formula & system & theory & remark & interlayer binding energy [meV/Å²] \\
\hline
a parallel bilayer of H-MoTe2 sliding from AbA BcB to AbA CaC stacking & at +2% biaxial strain, sites lettered from the bottom, anions in capitals & DFT (LDA) & not checked against measurements; the LDA lacks long-range dispersion & 14.28 \\